Crystal  Space group  System  Method  Remark  Result
pristine rhodium (111) substrate  -  surface Rh atom (bonded to 9 Rh, and to Ga of the adsorbate; level with the adsorbate-free surface's top heavy atom; one of 2 alike) beside reacted GaEt3 (split into C2H5Ga (on Rh) and 2 × C2H5 (on Rh)), adsorption density 1.01 nm⁻²  r²SCAN on r²SCAN+rVV10 geometries  other products may be lower  ground-state Bader charge of Rh -0.21 e; Q_Bader of Rh (final state, incl. core-hole charge) -0.30 e
a-SiO2 surface with OH coverage of 4.1 nm⁻²  -  etch step (*O)Si(OH)3 + H2O(g) → *OH + Si(OH)4(g) (H2O breaking the last Si-O back bond; once the site has reacted with 2 H2O), initial d(Si-O) = 1.61, 1.61, 1.63, 1.65 Å at the reacting Si, 1.63 Å bond broken, cell area 1.45 nm²  r²SCAN+rVV10  this method missed its lab check on barriers; one patch of a glass that a learned potential made; one site of one small amorphous model; the surface is metastable, as it has a lower form  forward barrier from the adsorbed state 1.53 eV; ΔETS vs. isolated reactants 0.82 eV; backward activation energy Ea,b (adsorbed products as reference) 1.34 eV
GaEt3 adsorbed on bare amorphous InGaZnO4  -  coverage 0.86 × 10¹⁴ cm⁻², molecular state  r²SCAN+rVV10  partly dissociated, with a bond stretched by over 18%; one small patch, and a learned potential made the glass; at best metastable, as a reacted form is lower in r2SCAN+rVV10  Bader charge on the adsorbate (net, positive for electron loss) 0.23 e; vacuum level shift ΔE_vac due to adsorption -0.76 eV
hexagonal Cu1 Pb1 Y1  #186  DFT-r2SCAN optimised crystal structure  LAK + Boltzmann transport with a constant relaxation time  the same calculation in r2SCAN missed its lab check on Hall coefficients for a constant mean free path; the mean Hall coefficient's sign depends on the scattering that is assumed; so anisotropic that a polycrystal's value can lie far from the mean  ordinary RH (B ∥ a, B → 0, 295 K) 48.6 ×10⁻¹⁰ m³/C; low-field ordinary Hall coefficient RH at 295 K for B ∥ c 79.0 ×10⁻¹⁰ m³/C; direction-averaged ordinary low-field Hall coefficient RH at 295 K (negative for electrons) 58.7 ×10⁻¹⁰ m³/C
gaseous GaMe3(NMe3)⁺  -  doublet, cation of: trimethyl(trimethylamine)gallium  ωB97X-D3(BJ)  -  E_ZPE 6.277 eV
oxidation of the Ge–H bond in the germanium cluster model GeH(GeH3)(OH)-H by HO2⁻ in water  -  explicit solvation by 3 further H2O, 1 mol/L etchant, a pathway other than the lowest identified, oxidation proceeding in one step  ωB97M-V/SMD//B3LYP-D4  this method missed its lab check; probably too high, as this functional overestimates saddles with a long O-O bond; ωB97M-V's barriers for Ge and SiGe are far above those from measured etch rates  free energy of activation ΔG_act (25 °C, max. rise from reactants or any prior minimum) 136.0 kJ/mol
missing O atom near the interface of amorphous ZrO2 with amorphous Al2O3  -  0.5 Å deep in the a-Al2O3 layer measured from interface 2, bonded to 2 Al and 1 Zr  HSE  one site in one model; this method missed its lab check  A_iso(91Zr) of the atom with the highest spin population, q = +1 -215.0 MHz
pristine molybdenum (110) substrate  -  C atom (in CH3; bonded to 3 H, and to 3 Mo of the surface; one of 2 alike) of reacted InMe3 (split into CH3In (on Mo) and 2 × CH3 (on Mo)), adsorption density 0.89 nm⁻²  RPBE ΔSCF on r²SCAN+rVV10 geometries  not checked against measurements; other products may be lower  C 1s core-level shift relative to C bonded to 3 H and In in gas-phase InMe3, with the work function of the adsorbate-free surface added -0.64 eV
aqueous conversion of [Co(NO3)(OH)(H2O)4] (octahedral, quartet, ligand bound by 1 O) to [Co(NO3)(OH)(H2O)2] (trigonal bipyramidal, quartet, ligand bound by 2 O)  -  balanced by liquid water; ligand, in any protonation state: nitrate  ωB97M-V/SMD//B3LYP-D4 with no outer waters  not checked against measurements  standard Gibbs energy change at 25 °C -2.6 kJ/mol
O vacancy with added S near the amorphous HfO2/amorphous In2O3 interface  -  a-In2O3 side of interface 1, d = 0.6 Å  HISS  one site in one model; one charge is only metastable; the glass itself may hold the carrier; includes a wider rearrangement of the stack; the same calculation in HSE06 missed its lab check  ε(+2/+1) − E_VBM, a-In2O3 3.41 eV
one Cl atom replacing one O atom in amorphous In-Ga-Zn oxide (In:Ga:Zn atomic ratio 2:1:1)  -  -  HSE  a learned potential made the glass; not checked against measurements  standard deviation σ of the site-resolved reaction energies for filling oxygen vacancies of charge 0 from ½Cl2 to give defects of charge +1 with the Fermi level at the bottom of the conduction band 0.53 eV; standard deviation σ of the site-resolved reaction energies for filling oxygen vacancies of charge +2 from ½Cl2 to give defects of charge +1 with the Fermi level at the bottom of the conduction band 0.67 eV
amorphous HfO2 with 6.7 OH per nm²  -  surface Hf atom (bonded to 5 O, and to F of the adsorbate; 1.3 Å below the adsorbate-free surface's top heavy atom) beside reacted F2 (split into 2 × F (on Hf)), coverage 0.84 per nm²  r²SCAN+rVV10  one small patch, and a learned potential made the glass; other products may be lower  min. Hf-O bond distance 1.98 Å; longest Hf–O bond length 2.19 Å; Hf(surface)-F(adsorbate) bond distance 2.01 Å
cubic nickel monoaluminide  #221  Ge diffusing by the vacancy mechanism, Al-site substitutional–vacancy pair, vacancy also on the Al site  r²SCAN  not checked against measurements; an upper bound; activation energies built on it missed their lab check  activation energy for migration in three dimensions 2.10 eV; highest saddle-point energy for solute jumps, relative to the most stable solute–vacancy pair 1.58 eV
addition reaction WOF4 + SiH4 → WH(SiH3O)F4 in the gas phase  -  -  ωB97X-D3(BJ)  -  q(W) (Hirshfeld, product) 0.88 e; q(Si) (Hirshfeld, product) 0.45 e
anatase TiO2 with 2 Er for Ti and 1 O vacancy in 12 formula units  -  lowest arrangement found, stress-free, space group P1, the ideal anatase cell's axes a ≤ b  GGA-PBEsol  not checked against measurements; includes local shifts around the defects  average polar displacement of Ti along a 0.013 Å; polar displacement parallel to b averaged over titanium sites 0.012 Å; site-averaged Ti polar displacement δc 0.006 Å
SiO2 on Si(001)  -  Si dangling bond (backed by three Si, a model of the Pb1 centre) near the interface, 0.6 Å into the Si from interface 2, total charge 0, reaction: Si-H → bare Si + H in a nearby bond  HSE06 + transition-state theory with a kT/h prefactor  one path at one site in one model; this method missed its lab check  lg(kf/s⁻¹), ZPE-corrected, at 125 °C -19.7; lg(kf/s⁻¹), ZPE-corrected, at 400 °C -6.1; decadic logarithm of the ZPVE-corrected rate constant of the reverse reaction in s⁻¹ at 125 °C 5.2; decadic logarithm of the ZPVE-corrected rate constant of the reverse reaction in s⁻¹ at 400 °C 8.6
Si(100)-(2×1) with one OH and one H coadsorbed on each dimer in a non-alternating arrangement along the row  -  Mo atom (in Cl2MoO2; bonded to 2 O and 2 Cl, and to Si of the surface) of reacted MoO2Cl2 (inserted into a surface Si-Si bond), adsorption density 0.85 nm⁻²  r²SCAN on r²SCAN+rVV10 geometries  other products may be lower; less sure, as electrons probably drifted into a level that the hole pulls down  Q_Bader of Mo (final state, incl. core-hole charge) 1.64 e; number of electrons gained by the adsorbate on core-hole formation from Bader analysis, which overestimates the charge transfer 0.96
hydroxylated α-Al2O3(0001) slab bearing 15.3 bridging OH per square nanometer of surface  -  band of the O-H stretch of hydrogen-bonded OH bonded to two Al (the higher in wavenumber of 2 such; 2 modes per cell) at the reacting site after the step O-H* + O-MoF5* → (O)2MoF4* + HF (earlier: MoF6 binds at O-H and loses F as HF), in-plane cell area of 1.4 nm²  r²SCAN+rVV10  such values missed their lab check in r2SCAN+rVV10; the product may have lower forms  lower end of the band's harmonic frequency range 3646 1/cm; harmonic vibrational frequency of the band's highest mode 3664 1/cm
pseudomorphic Ta on Ir(111)  -  -  r²SCAN+rVV10  this method missed its lab check on wetting  ΔEf (ML 1) per atom vs. unstrained bulk metal, negative for wetting -0.06 eV; ΔE per atom for adding monolayer 2 from unstrained bulk metal 0.22 eV; ΔE per atom for adding monolayer 3 from unstrained bulk metal 0.44 eV; difference in surface energy between the 1 ML-covered and clean substrate, film atoms referenced to the bulk metal -0.14 J/m^2; Eb(1 ML) = (E_slab + N E_atom − EML/slab)/N 8.36 eV; overlayer-to-subsurface energy difference per atom, E_sub − E_surf, for the first ML capped by one substrate layer -1.03 eV
gas-phase ion-pair formation e⁻ + Te(tBu) → Te⁻ + tBu⁺ + e⁻  -  -  B2GP-PLYP-D3(BJ)//ωB97X-D3(BJ)  not checked against measurements  0 K thermochemical threshold energy 6.86 eV
AlN(10-10) slab with a single H adsorbed on every top-layer N and a single NH2 on every top-layer Al  -  band of the antisymmetric N-H stretch of weakly hydrogen-bonded NH2 bonded to Al (6 modes per cell) at the reacting site before the step N-H* + MoO2Cl2 → N-MoO2Cl* + HCl, in-plane cell area of 0.9 nm²  r²SCAN+rVV10  -  lower end of the band's harmonic frequency range 3554 1/cm; harmonic vibrational frequency of the band's highest mode 3558 1/cm
gas-phase dissociative ionization e⁻ + Cu(OH)(Me-amd) → Cu(OH) + Me-amd⁺ (rearranged) + 2 e⁻  -  Me-amd: N,N'-dimethylacetamidinato  PBE0-D3(BJ)//ωB97X-D3(BJ)  not checked against measurements  0 K thermochemical threshold energy 10.97 eV
bare Ru(0001)  -  reaction Ru(C6H6)(chd) → Ru(chd)* + C6H6* (Ru(C6H6)(chd) = (benzene)(1,3-cyclohexadiene)ruthenium) at a full inhibitor layer of (dimethylamino)trimethylsilane (bound by SiMe3(NMe2) → SiC5H14N* + ½ H2; 1.9 per nm²), 1.57 nm² cell  r²SCAN+rVV10  not checked against measurements; from a constrained structure, not a true saddle; the inhibitors move aside, over an unknown barrier; the top may be a constrained point on the way into the layer  saddle-point energy relative to the isolated reactants 0.03 eV; shift of the transition-state energy by the inhibitor, inhibited less uninhibited surface, each at its best site 3.13 eV
a-GaZnO (Ga:Zn = 5:1)  -  O atom (neighbours Ga at 1.85 Å (which has 4 O), Ga at 1.90 Å (4 O), Zn at 2.16 Å (4 O), Ga at 2.17 Å (4 O); 2.48 Å from the defect) at an O vacancy holding one H (charge 0; as H on metal; the missing O was bonded to 2 Ga and 1 Zn; nearest metals Ga at 1.8 Å, Zn at 2.0 Å, Ga at 2.2 Å, Ga at 2.6 Å and Ga at 2.8 Å)  HSE06 on r²SCAN geometries  not checked against measurements; a learned potential made the glass; this form is never the stable one in HSE06  ¹⁷O a_iso -61.9 MHz; ¹⁷O hyperfine tensor eigenvalue closest to zero -55.6 MHz; intermediate-magnitude principal value of the ¹⁷O hyperfine tensor -55.9 MHz; oxygen-17 principal hyperfine parameter A of largest magnitude -74.2 MHz
the gas-phase ion-pair formation e⁻ + MgH2 → MgH⁺ + H⁻ + e⁻  -  -  PBE0-D3(BJ)//ωB97X-D3(BJ)  not checked against measurements  0 K thermochemical threshold energy 9.27 eV
tetragonal (P42/nmc) ZrO2 with La on 3.12% of the cation sites and Cl on 1.56% of the anion sites  -  stress-free, one quasi-random Zr31LaO63Cl cell  r²SCAN  not checked against measurements; the tetragonal cell is distorted, and is tetragonal only on average  pseudocubic short-axis length 5.147 Å; pseudocubic lattice parameter bpc, with apc ≤ bpc ≤ cpc 5.149 Å; largest of the three pseudocubic cell lengths 5.322 Å
w-GaN:Lu with Lu at 33.3% of cation sites  -  (0001) film, biaxial strain ε = +1%, one Ga32Lu16N48 quasirandom cell, no domain walls  LDA  not checked against measurements  C11 257 GPa; C12 132 GPa; C13 122 GPa; C33 209 GPa; C44 75 GPa
tetragonal (P42/nmc) HfO2 with Sc on 6.25% of the cation sites and compensating vacancies on 1.56% of the O sites  -  clamped to the polar phase's (111) plane at -3% biaxial strain, in its own lowest orientation, one quasi-random Hf30Sc2O63 cell  r²SCAN+rVV10  the tetragonal cell is distorted, and is tetragonal only on average  average Bader charge per Sc atom 2.13 e; average Bader charge per Hf atom 2.72 e; average Bader charge per O atom -1.36 e
gas-phase dissociative ionization e⁻ + ZnCl2(NHMe2) → ZnCl2⁺ + HNMe2 + 2 e⁻  -  -  PBE0-D3(BJ)//ωB97X-D3(BJ)  not checked against measurements  0 K thermochemical threshold energy 12.50 eV
+2 charged peroxide defect (self-trapped holes) in amorphous indium gallium zinc oxide (In:Ga:Zn = 2:3:1)  -  within a few Å of an O site at EV, initially d(O–Ga) = 1.90 Å, d(O–Zn) = 1.96 Å and d(O–In) = 2.09 Å  DD-PBE0  a learned potential made the glass; not checked against measurements, and a related check on crystals missed; one site in one model  charge-state transition level (+2/0) under the CBM 2.29 eV; charge-state transition level (+2/0) referenced to the VBM 1.56 eV
intermediate in the gas-phase ligand-exchange reaction Al(CH3)2Cl + AlH3 → AlH(CH3)2 + AlH2Cl  -  in the singlet state, with the new bonds and those yet to be cleaved  PBE0-D3(BJ)//ωB97X-D3(BJ)  not checked against measurements  relative enthalpy at 298 K (vs. separated reactants) -139.0 kJ/mol
the reaction AlH(CH3)2F* → AlH(CH3)2* + F* on Al/Rh-terminated RhAl(110)  -  -  rev-vdW-DF2  this method missed its lab check; a pose with a barely broken bond is lower  activation energy (Ea) relative to the adsorbed reactant state 0.74 eV